CoCp(CO)2 adsorbed on bare TiN(100), coverage 0.86 per nm², intact by rev-vdW-DF2 (remark: partly dissociated, with a bond stretched by over 18%) => shortest bond from adsorbate Co to surface N 1.93 Å